DFT results

1. ZnGa3ON3 (space group P1, No. 1): r²SCAN net moment 0.00 μB per atom
2. NaLuCl4 (space group Pbcn): r²SCAN density 3.49 g/cm³, energy above competing phases 1 meV/atom, cohesive energy 4.18 eV/atom
3. Zn3(AsO4)2 (space group P2_1/c, No. 14): r²SCAN bulk modulus 74 GPa
4. Pd4InAs (001) surface (space group Pmc2_1, No. 26), slab: large: the study of adsorption in BEEF-vdW (on RPBE's structures) spread of the adsorption energy of O over BEEF-vdW's ensemble 0.18 eV, spread of the adsorption energy of CO over BEEF-vdW's ensemble 0.13 eV, spread of the adsorption energy of O less that of CO over BEEF-vdW's ensemble 0.24 eV